{"compound": "elementary step HCHO* → CH2* + O* on the Ir(111) surface precovered by 2.5 Me-amd nm⁻²", "system": "1.61 nm² cell, Me-amd: N,N'-dimethylacetamidinate", "method": "optB88-vdW//rev-vdW-DF2", "remark": "the same calculation in rev-vdW-DF2 missed its lab check on clean surfaces' barriers", "energy barrier for the surface reaction from the adsorbed initial state [eV]": 1.07, "reverse activation barrier from the separately adsorbed products [eV]": 1.08}
{"compound": "reaction vtms* → Si(CH3)2(CHCH2)* + CH3* on Al/Cu-terminated θ-CuAl2(101)", "system": "vtms: vinyltrimethylsilane, SiC5H12", "method": "r²SCAN+rVV10//rev-vdW-DF2", "remark": "the same calculation in rev-vdW-DF2 missed its lab check", "energy barrier for the surface reaction from the adsorbed initial state [eV]": 1.28, "transition-state energy relative to the gas-phase reactant [eV]": 0.26}
{"compound": "decomposition of surface-bound MoO2Br2 to surface-bound MoOBr2 and O on Mo(321) with 7.2 coadsorbed CH3 per nm²", "system": "1.11 nm² cell", "method": "RPBE//rev-vdW-DF2", "remark": "the layer rearranges into a higher form than its reference, and a lower one may exist; the barrier may be too high, as the path starts above the reactants' lowest state; the search may have missed a lower arrangement of the layer", "energy barrier for the surface reaction from the adsorbed initial state [eV]": 1.10}
{"compound": "reaction Ru(C6H6)(chd)* → Ru(cyclo[CH2CHCHCHCHCH])(C6H6)* + H* on Al-terminated RuAl(100) precovered with 6.2 CH3 per nm²", "system": "1.61 nm² cell, chd: 1,3-cyclohexadiene", "method": "rev-vdW-DF2", "remark": "this method missed its lab check on clean surfaces' barriers", "energy barrier for the surface reaction from the adsorbed initial state [eV]": 0.88, "transition-state energy relative to that on the clean surface, both referenced to the gas phase [eV]": -0.03}
{"compound": "reaction Hf(N(CH3)2)3(Cp)* → Hf(N(CH3)2)2(Cp)* + N(CH3)2* on Hf/N-terminated HfN(100)", "method": "optB88-vdW//rev-vdW-DF2", "remark": "the same calculation in rev-vdW-DF2 missed its lab check; only an estimate, as no saddle converged", "energy barrier for the surface reaction from the adsorbed initial state [eV]": 0.01, "transition-state energy relative to the gas-phase reactant [eV]": -2.64}
{"compound": "the reaction MoOBr* → MoBr* + O* on Si-terminated Mo3Si(110) precovered with 17.7 Si per nm²", "system": "1.35 nm² cell", "method": "rev-vdW-DF2", "remark": "this method missed its lab check on clean surfaces' barriers; the surface itself rearranges; the saddle has no imaginary mode on a rigid slab; the search may have missed a lower arrangement of the layer", "energy barrier for the surface reaction from the adsorbed initial state [eV]": 0.51}
{"compound": "reaction Rh(acac)3* → Rh(CH3C(O)CC(CH3)O)(acac)2* + H* on Al/Rh-terminated RhAl(110)", "system": "acac: acetylacetonate", "method": "rev-vdW-DF2", "remark": "this method missed its lab check; the barrier may be far too high, as the path may not begin at the reactant's lowest pose", "energy barrier for the surface reaction from the adsorbed initial state [eV]": 1.23, "transition-state energy relative to the gas-phase reactant [eV]": -0.32}
{"compound": "Zr(CH3CH(CH2)CH3)F3_ads → ZrF3_ads + CH3CH(CH2)CH3_ads on Al-terminated D023-ZrAl3(110)", "method": "optB88-vdW//rev-vdW-DF2", "remark": "the same calculation in rev-vdW-DF2 missed its lab check", "energy barrier for the surface reaction from the adsorbed initial state [eV]": 1.20}